Calculated properties

Cs4USe5 (I4) by r2SCAN+rVV10 -> rms displacement at 298 K (Cs, c) 0.183 Å, rms displacement at 298 K (Cs, perpendicular to c) 0.167 Å, rms displacement at 298 K (U, c) 0.173 Å, rms displacement at 298 K (U, perpendicular to c) 0.122 Å, rms displacement at 298 K (Se, c) 0.192 Å, rms displacement at 298 K (Se, perpendicular to c) 0.145 Å
Ca<sub>3</sub>Fe<sub>2</sub>N<sub>4</sub> (Imm2) by DFT-r2SCAN -> rms displacement at 298 K (N, a) 0.125 Å, rms displacement at 298 K (N, b) 0.083 Å, rms displacement at 298 K (N, c) 0.103 Å
Mg2InTaO6 (R3) by DFT-r2SCAN -> rms displacement at 298 K (Mg, c) 0.076 Å, rms displacement at 298 K (Mg, perpendicular to c) 0.071 Å, rms displacement at 298 K (In, c) 0.065 Å, rms displacement at 298 K (In, perpendicular to c) 0.061 Å, rms displacement at 298 K (Ta, c) 0.054 Å, rms displacement at 298 K (Ta, perpendicular to c) 0.055 Å
NaPb<sub>2</sub>LaS<sub>4</sub> (I4/mmm) by r2SCAN+rVV10 -> rms displacement at 298 K (S, c) 0.107 Å, rms displacement at 298 K (S, perpendicular to c) 0.105 Å
alpha-NaVO3 (C2/c) by DFT-r2SCAN -> rms displacement at 298 K (O, a) 0.130 Å, rms displacement at 298 K (O, b) 0.149 Å, rms displacement at 298 K (O, c) 0.126 Å
KAsO3 (P212121) by DFT-r2SCAN -> rms displacement at 298 K (K, a) 0.151 Å, rms displacement at 298 K (K, b) 0.154 Å, rms displacement at 298 K (K, c) 0.169 Å, rms displacement at 298 K (As, a) 0.101 Å, rms displacement at 298 K (As, b) 0.130 Å, rms displacement at 298 K (As, c) 0.121 Å
Tl<sub>3</sub>AsSe<sub>3</sub> (R3m) by r2SCAN+rVV10 -> rms displacement at 298 K (Tl, c) 0.234 Å, rms displacement at 298 K (Tl, perpendicular to c) 0.174 Å, rms displacement at 298 K (As, c) 0.129 Å, rms displacement at 298 K (As, perpendicular to c) 0.148 Å, rms displacement at 298 K (Se, c) 0.221 Å, rms displacement at 298 K (Se, perpendicular to c) 0.145 Å
B<sub>2</sub>S<sub>2</sub>O<sub>9</sub> (C2) by r2SCAN+rVV10 -> rms displacement at 298 K (B, a) 0.073 Å, rms displacement at 298 K (B, b) 0.074 Å, rms displacement at 298 K (B, c) 0.092 Å, rms displacement at 298 K (S, a) 0.066 Å, rms displacement at 298 K (S, b) 0.069 Å, rms displacement at 298 K (S, c) 0.085 Å